First-principles data

Q: What does vdW-DF2 give for Cs2HgSe (space group Fm-3m) (remark: without LO-TO splitting)?
A: The maximum zone-center phonon frequency (no LO-TO splitting) is 74 cm^-1.

Q: What does r2SCAN+D4 give for SeOF2 (space group Pca21) (at 8 GPa)?
A: The calculated minimum direct band gap is 3.894 eV.